DFT results

Within LDA, Ir4Mg2CdSi (#42) (remark: doubtful: it includes the strain energy of another functional's geometry) is found to have a ΔH_mix relative to Ir4Cd3Si (I4/mmm) and Ir4Mg3Si (I4/mmm) of -30.35 meV per atom.